Simulation summary

MPB, on r2SCAN with the gap of HSE06 predicts that Ba4Nb2O9 (P321) has a shortest wavelength at which a waveguide's dispersion is anomalous of 622 nm.
MPB, on r2SCAN with the gap of HSE06 predicts that rock-salt magnesium monosulfide has a shortest wavelength at which a waveguide's dispersion is anomalous of 614 nm.